Calculated properties

MeOH adsorbed on AlN(0001), with OH on three in four of the top Al atoms and H2O on the rest, molecularly adsorbed at 1.00 per nm² by r2SCAN+rVV10 (remark: the slab has an unscreened polarization field; the surface is metastable, as it has a lower form) -> shortest hydrogen bond (O-H···O, from the surface's H to the acceptor) 1.44 Å, largest change in O-H bond length on adsorption 0.058 Å, largest change in C-O bond length on adsorption 0.007 Å, largest change in C-H bond length on adsorption -0.003 Å
manganese cluster (n = 6) on a monolayer MoSe2 support, most stable configuration found, no reaction with the surface by PBEsol (remark: the same calculation in r2SCAN+rVV10 missed its lab check; its magnetic state differs between methods) -> binding energy per atom against isolated adatoms (positive if bound) 1.24 eV, binding energy per atom against free atoms (positive if bound) 2.34 eV
2H-MoS2, N incorporated on the S sublattice (N(S)), 2H polytype, at the measured lattice, charge -1, C3v symmetry, local vibrational mode: the highest of 3 by r2SCAN -> harmonic wavenumber 586 cm-1, harmonic wavenumber (¹⁵N in place of ¹⁴N at the defect's N) 569 cm-1
reaction TaI5(g) + 3/2 [AlI3]2(g) + 7 H2(g) → Al3Ta(s) + 14 HI(g) by CCSD(T) with measured sublimation enthalpies and rev-vdW-DF2's formation energy of the solid -> reaction enthalpy at 298 K 11.86 eV
bare Ir(111) surface, surface Ir atom (bonded to 9 Ir, and to Mo of the adsorbate; 0.1 Å above the adsorbate-free surface's top heavy atom) beside the adsorbed product of the step MoCl5 → MoCl4* + Cl*, adsorbate coverage of 0.98 per nm² by r2SCAN+rVV10 (remark: the product may have lower forms) -> shortest bond length Ir-Ir 2.67 Å, longest bond length Ir-Ir 2.84 Å, bond length Ir-Mo (to the adsorbate) 2.31 Å
indium zinc oxide (amorphous, 1 In per 5 Zn), O atom (of a hydroxyl; neighbours Zn at 2.07 Å (which has 4 O), Zn at 2.10 Å (4 O), In at 2.20 Å (5 O); H at 0.982 Å; 0.98 Å from the defect) at interstitial H (charge -1; as a hydroxyl; nearest metals Zn at 2.3 Å, Zn at 2.3 Å, Zn at 2.6 Å, In at 2.6 Å and In at 2.6 Å) by LAK on r2SCAN geometries (remark: such values missed their lab check; a learned potential made the glass; metals trap two of the electrons, and in HSE06 such forms are almost never as stable as charge +1) -> quadrupole coupling C_Q of ¹⁷O -5.67 MHz, field-gradient asymmetry η 0.26
isolated V atom on Ru(0001) precovered with 1 ML of fcc-site H by RPBE (remark: the same calculation in r2SCAN+rVV10 missed its lab check on barriers) -> hopping diffusion barrier in the easiest direction 0.711 eV
SnF4(001), reaction Sn* + 4 F* + 2 Htfac(g) → Sn vacancy + SnF2(tfac)2(g) + 2 HF(g) (tfac = trifluoroacetylacetonate) at a top Sn atom (originally bonded to 6 F), 1.65 nm² cell by RPBE//r2SCAN+rVV10 (remark: r2SCAN+rVV10 missed its lab check on which materials etch) -> overall reaction energy per atom removed 1.47 eV
α-Al2O3 (R-3c, #167), pair made of Mg incorporated on the Al sublattice and Zn incorporated on the Al sublattice (Mg(Al)–Zn(Al)), ground-state structure at each charge state q by HSE06 (remark: its two charges lie on unlike sites or axes; not checked against measurements) -> transition level above valence band (0/-1) 0.93 eV, pressure coefficient of the transition level's height above the valence band (0/-1) 0 meV/GPa, pressure coefficient of the transition level's depth below the conduction band (0/-1) 51 meV/GPa
cubic BAs, Cl interstitial defect (Cl(i)), defect charge of +1 by HSE06 (remark: from a small supercell, whose images affect the defect strongly) -> distance from Cl to B (the nearest B) 1.75 Å, distance from Cl to As (the nearest As) 2.08 Å, distance from Cl to B (the 2nd nearest B) 2.46 Å, distance from Cl to As (the 2nd nearest As) 2.48 Å
bare bixbyite-type Sc2O3(111), ligand transfer O* + SF4 → O-SF3* + F*, which hands F to a top Sc atom (originally bonded to 5 O), surface unit cell of 1.67 nm² by RPBE//r2SCAN+rVV10 (remark: not checked against measurements; the ligand ends on another atom) -> reaction energy (from the separated reactants to the product) -0.97 eV, reaction energy (from the separated reactants to the product, at the best site found) -1.61 eV
aqueous [Sn(C10H12N2O8)(H2O)2], square antiprismatic, singlet, ligand bound by 2 amine N and 4 carboxyl O; ligand, in any protonation state: ethylenediaminetetraacetate by ωB97M-V/SMD//B3LYP-D4 with no outer waters -> lowest Wiberg bond order from Sn to the ligand's carboxyl O 0.42, highest Wiberg bond order from Sn to the ligand's carboxyl O 0.45, Wiberg bond order from Sn to the ligand's amine N 0.29, lowest Wiberg bond order from Sn to water 0.25, highest Wiberg bond order from Sn to water 0.26
amorphous In-Ga oxide (In:Ga = 2:1), O atom (bonded to 2 In and 1 Ga; to 2 In and 2 Ga without the defect; 2.03 Å from the defect) at an O vacancy (charge 0; the missing O was bonded to 3 In and 1 Ga; nearest metals In at 2.0 Å, In at 2.1 Å, In at 2.1 Å, Ga at 2.3 Å and Ga at 4.0 Å) by r2SCAN (remark: not checked against measurements; a learned potential made the glass; it may ionize in a larger cell; with the core hole its sign may differ) -> initial-state O 1s binding-energy shift (relative to its element's mean in the defect-free film) 0.06 eV, initial-state O 1s binding-energy shift (relative to the same atom without the defect) -0.03 eV
the second transition state in the aqueous cleavage of the Si-N bond of SiF3-N(SiH3)2 (a cluster model of silicon nitride) by HF2⁻, 2 further explicit waters, etchant at 1 mol/L, associative path; at this point: Si-F forms and H transfer by B3LYP-D4/C-PCM -> Si-N distance (bond to the leaving group) 1.777 Å, magnitude of the imaginary frequency 154 cm-1, Si-F distance (forming bond) 2.194 Å, angle between the forming bond and the bond to the leaving group 179 degrees
reaction Hf(CH3O)(MeCp)2N* → Hf(MeCp)2N* + CH3O* on Hf/N-terminated HfN(100) by RPBE//rev-vdW-DF2 (remark: this method puts whole depositions too far uphill; an adsorbate's ring lies on the surface, and has nearly left its metal) -> reaction energy (each species adsorbed separately) 0.40 eV
ordered Hf0.5Zr0.5O2 (Pc, #7), pair made of F incorporated on the O sublattice and Ti incorporated on the Hf sublattice (F(O)–Ti(Hf)), polar orthorhombic phase, Hf and Zr in alternate (001) planes, charge +2, spin 1/2, on the O site with 1 Hf and 2 Zr at a mean 2.11 Å, about C1 symmetry, nucleus: O with 2 Hf at 2.06 to 2.11 Å and 1 Zr at 2.19 Å, 2.78 Å from the atom with the most spin by PBEsol on HSE06 geometries -> isotropic ¹⁷O hyperfine coupling a -3.46 MHz, axial ¹⁷O hyperfine coupling b (A∥ = a + 2b) -7.15 MHz, quadrupole coupling eQVzz/h of ¹⁷O 0.76 MHz, net spin on the atom (in its Voronoi cell) 0.045 electrons